Calculated properties

| formula | symmetry | functional | crystallographic density Dx [g/cm^3] | mean NN distance [angstrom] | length of lattice vector a [angstrom] | unit-cell parameter b [angstrom] | average Ba-site bond length (8 nearest neighbors) [angstrom] | expt. |
|---|---|---|---|---|---|---|---|---|
| BaN6 | Fddd | DFT (r2SCAN) | 3.047 | 1.412 | 6.358 | 12.17 | 2.864 | BaN6 (P21/m): density 3.22 g/cm³ |